First-principles data

methyl-terminated amorphous SiO<sub>2</sub> with residual OH (2.8 Si-CH<sub>3</sub> and 1.4 OH per nm²), a model of SiOCH, MoO2Cl2 adsorbed on a full inhibitor layer of trimethoxy(propyl)silane (bound by Si(nPr)(OMe)3 + H* → SiC5H13O2* + CH4O; 0.7 per nm²), surface cell area 1.45 nm², p = 10 Pa
functional: transition-state theory on r2SCAN+rVV10
remark: not checked against measurements; one patch of a glass that a learned potential made; the slab may have a lower form; with estimated vibrations
log10(equilibrium coverage) of the molecularly adsorbed species at 400 °C, as a fraction of sites and with reactions neglected: -9.9

bare TiN(100), methoxo(methyl)bis(methylcyclopentadienyl)hafnium adsorbed, 1.16 nm² cell, gas at 10 Pa
functional: transition-state theory on optB88-vdW//r2SCAN+rVV10
remark: not checked against measurements
log10(equilibrium coverage) of the molecularly adsorbed species at 250 °C, as a fraction of sites and with reactions neglected: -4.3